Calculated properties

Calculations on the reaction [C2H2O2]H* + RuO4 → [C2H2O2]ORuO2(OH)* at a full inhibitor layer of acetic acid (bound by AcOH + OH* → C2H3O2* + H2O; 3.4 per nm²) on amorphous SiO2 with 4.1 OH per 100 Å² of surface (surface cell area 1.45 nm², p = 10 Pa) with transition-state theory on r2SCAN+rVV10 (remark: not checked against measurements; one patch of a glass that a learned potential made; the slab has a lower form; with estimated vibrations) yield a log10 of the net rate per site in s⁻¹, ignoring competing reactions (150 °C) of -9.0, a log10 of the net rate per site in s⁻¹, ignoring competing reactions (250 °C) of -7.3 and a log10 of the net rate per site in s⁻¹, ignoring competing reactions (350 °C) of -6.2.

Calculations on the reaction O-H* + MoCl5 → O-MoCl4* + HCl at a full inhibitor layer of ethanol (bound by EtOH + OH* → C2H5O* + H2O; 5.4 per nm²) on amorphous Al2O3 with 7.2 OH per 100 Å² of surface (surface cell area 1.11 nm², p = 10 Pa) with transition-state theory on rev-vdW-DF2//r2SCAN+rVV10 (remark: not checked against measurements; from a constrained structure, not a true saddle; one patch of a glass that a learned potential made; the slab has a lower form; with estimated vibrations) yield a log10 of the net rate per site in s⁻¹, ignoring competing reactions (250 °C) of -14.3, a log10 of the net rate per site in s⁻¹, ignoring competing reactions (400 °C) of -11.6 and a log10 of the net rate per site in s⁻¹, ignoring competing reactions (550 °C) of -9.9.

Calculations on the reaction Hf(NMe2)4 → C8H23HfN4* + H* (by C-H scission; Hf(NMe2)4 = tetrakis(dimethylamido)hafnium) at a full inhibitor layer of CF3COOH (bound by CF3COOH → C2OF3* + O* + ½ H2; 3.4 per nm²) on bare W(110) (1.48 nm² cell, gas at 10 Pa) with transition-state theory on optB88-vdW//r2SCAN+rVV10 (remark: not checked against measurements; a product has no bond to the surface, and might desorb; assumes that the H is carried off; from a constrained structure, not a true saddle; the adsorbed precursor is ionized, so this holds only at about one per cell; with estimated vibrations) yield a log10 of the net rate per site in s⁻¹, ignoring competing reactions (150 °C) of 4.1, a log10 of the net rate per site in s⁻¹, ignoring competing reactions (250 °C) of 4.1 and a log10 of the net rate per site in s⁻¹, ignoring competing reactions (350 °C) of 4.0.

With transition-state theory on optB88-vdW//r2SCAN+rVV10, we obtain for the reaction [Cl]* + Ru(EtCp)2 → EtCp* + [Cl]Ru(EtCp) (Ru(EtCp)2 = bis(ethylcyclopentadienyl)ruthenium) at a full inhibitor layer of chlorotrimethylsilane (bound by SiMe3Cl → SiC3H9* + Cl*; 2.2 per nm²) on bare TiN(100) (1.78 nm² cell, gas at 10 Pa) (remark: not checked against measurements; from a constrained structure, not a true saddle; the reference layer relaxed to a lower form; with estimated vibrations) a log10 of the net rate per site in s⁻¹, ignoring competing reactions (150 °C) of -41.1, a log10 of the net rate per site in s⁻¹, ignoring competing reactions (250 °C) of -32.8 and a log10 of the net rate per site in s⁻¹, ignoring competing reactions (350 °C) of -27.1.

With transition-state theory on r2SCAN+rVV10, we obtain for the reaction [C2H5O]* + HfCl4 → Cl* + [C2H5O]HfCl3* at a full inhibitor layer of ethanol (bound by EtOH → C2H5O* + ½ H2; 5.7 per nm²), less one molecule per cell, on bare ruthenium(0001) (surface cell area 1.57 nm², p = 10 Pa) (remark: not checked against measurements; an unconfirmed saddle; the separated products may be too high; with estimated vibrations) a log10 of the net rate per site in s⁻¹, ignoring competing reactions (150 °C) of 4.2, a log10 of the net rate per site in s⁻¹, ignoring competing reactions (250 °C) of 4.1 and a log10 of the net rate per site in s⁻¹, ignoring competing reactions (350 °C) of 4.0.

With transition-state theory on ωB97M-V//r2SCAN+rVV10, we obtain for the reaction [C2H3O2]* + Ru(EtCp)2 → EtCp* + [C2H3O2]Ru(EtCp) (Ru(EtCp)2 = bis(ethylcyclopentadienyl)ruthenium) at a full inhibitor layer of acetic acid (bound by AcOH + NH2* → C2H3O2* + NH3; 4.3 per nm²), less one molecule per cell, on amorphous Si3N4 with surface densities of 4.3 NH2 and 4.3 NH per nm² (surface cell area 1.16 nm², p = 10 Pa) (remark: not checked against measurements; from a constrained structure, not a true saddle; its edge-sharing tetrahedra may be unusually reactive; one patch of a glass that a learned potential made; the final products' energy is unknown; the slab has a lower form; with estimated vibrations) a log10 of the net rate per site in s⁻¹, ignoring competing reactions (150 °C) of -54.4, a log10 of the net rate per site in s⁻¹, ignoring competing reactions (250 °C) of -44.3 and a log10 of the net rate per site in s⁻¹, ignoring competing reactions (350 °C) of -37.4.

Calculations on the reaction O-H* + HfCl4 → O-HfCl3* + HCl at a full inhibitor layer of aniline (bound by aniline + OH* → C6H6N* + H2O; 4.2 per nm²) on amorphous HfO2 with 6.7 OH per 100 Å² of surface (surface cell area 1.19 nm², p = 10 Pa) with transition-state theory on optB88-vdW//r2SCAN+rVV10 (remark: not checked against measurements; one patch of a glass that a learned potential made; with estimated vibrations) yield a log10 of the net rate per site in s⁻¹, ignoring competing reactions (150 °C) of -8.4, a log10 of the net rate per site in s⁻¹, ignoring competing reactions (250 °C) of -7.2 and a log10 of the net rate per site in s⁻¹, ignoring competing reactions (350 °C) of -6.4.

With transition-state theory on rev-vdW-DF2//r2SCAN+rVV10, we obtain for the reaction C2H5O* → C2H5* + O* at a full inhibitor layer of ethanol (bound by EtOH → C2H5O* + ½ H2; 4.7 per nm²) on bare copper(111) (1.48 nm² supercell) (remark: r2SCAN+rVV10 missed its lab check on layers' densities and losses; the product can fall back, so it assumes a further step that takes 1 s; the products may lie far above their lowest places; with estimated vibrations) a log10 of the net rate per site in s⁻¹, ignoring competing reactions (150 °C) of -10.0, a log10 of the net rate per site in s⁻¹, ignoring competing reactions (250 °C) of -8.0, a log10 of the net rate per site in s⁻¹, ignoring competing reactions (350 °C) of -6.7 and a log10 of the net rate per site in s⁻¹, ignoring competing reactions (450 °C) of -5.7.